Simulation summary

Within PBE0-D3(BJ), the gas-phase reaction CF2CCHCCF → CF2CCCCF + H is found to have an enthalpy of reaction at 298 K of 323.1 kJ/mol and a ΔS_rxn (298 K, 1 bar) of 120 J/(mol K).

Within PBEsol ΔSCF on r2SCAN+rVV10 geometries, a C atom (bonded to 3 H and N; one of 6 alike) of gaseous tris(dimethylamido)antimony (Sb(NMe2)3) (in the isolated-molecule limit) (remark: its lab check passed, but lacked some of these elements) is found to have a C 1s binding energy (referenced to the vacuum level, calibrated to one measured line) of 290.88 eV and a ΔBE(C 1s) vs. gas-phase CH₄ (reference C bonded to 4 H) of 0.04 eV.